Formula  Space group  Method  CIE L*  a* (CIELAB colour)  b* (CIELAB color)  Metric chroma C*ab
AlZnMo₄C₂  P6̄m2, #187  r2SCAN  74  5  4  7
In₂PdTi  P4/mmm, #123  r2SCAN  72  1  0.00  1
Al₂RhRu  Fm3̄m, #225  r2SCAN  68  -1  -1  2
Cu₂Mg₃Ca₄  C2/m, #12  r2SCAN  87  1  6  6